With DFT (r2SCAN), we obtain for ordered Sn0.25Si0.75 (P-4m2) (uniaxial strain ε = -3% along [100]) a strain energy per atom of 9.456 meV atom⁻¹ and a stress along the uniaxial loading direction (positive for tension) of -4.396 GPa.
Calculations on BaPtGa (P4/nmm) with DFT-PBEsol yield a ρλ figure of merit for c-axis transport of 22.54 10⁻¹⁶ Ω m².
With r2SCAN+rVV10, we obtain for ordered Cd0.75Zn0.25Se (R3m) a calculated direct band gap of 1.068 eV.
With SevenNet-0 (machine-learned potential), we obtain for GaAlBAs3 (P3m1) (ε_biax = -3% in the (0001) plane) a volume of 19.2 Å3/atom.
With hybrid DFT (HSE06), we obtain for CsLiSnBr6 (P312) a highest Γ-point phonon frequency of the simulation cell of 250.5 cm^-1.
With hybrid DFT (HSE06), we obtain for VCoGe (F-43m) a volume of 13.4 Å3/atom.
Calculations on Cu2GeTe3 (Imm2) with DFT-PBEsol yield a volume of 26.2 Å3/atom.
Calculations on CdAlInO4 (Imma) with DFT (r2SCAN) yield a volume of 12.1 Å3/atom.